Computed values

formula, symmetry, system, functional, EA [eV]
aluminum nitride, -, "thin film exposing the (110) face, roughly 9 angstroms thick", PBEsol, 3.53
(0 1 0)-oriented orthorhombic GeSi5 surface, Imm2, "H-passivated thin film, t = 11.6 Å", LDA, 3.84